| Formula | Case | Method | Remark | ETS relative to the separated reactants [eV] |
|---|---|---|---|---|
| amorphous SiO2 with 4.1 OH per nm² | reaction [C6H5O3P]H* + MoCl5 → [C6H5O3P]MoCl4* + HCl at a full inhibitor layer of phenylphosphonic acid (bound by PhPO3H2 + OH* → PC6H6O3* + H2O; 3.4 per nm²), less one molecule per cell,, 1.45 nm² cell | rev-vdW-DF2//r2SCAN+rVV10 | not checked against measurements; from a constrained structure, not a true saddle; one patch of a glass that a learned potential made; the products lie above the transition state; the slab has a lower form | -0.27 |